When acetone adsorbed on Mo(110), with half a layer of O in threefold hollows (2×1) (adsorbed without dissociation, 0.89/nm²) is calculated with r2SCAN+rVV10, the d_min(O_ads-Mo_surf) is 2.19 Å, the largest C-O bond length change upon adsorption is 0.043 Å and the largest adsorption-induced change in C-C bond length is -0.031 Å.